Computed values

* GaAl4N5 (Imm2, No. 44): M06-SX theoretical energy gap 4.68 eV
* GaBNAs (P-6m2, No. 187), -1% biaxial strain in the (0001) plane: HSE06+D3(BJ) theoretical energy gap 0.41 eV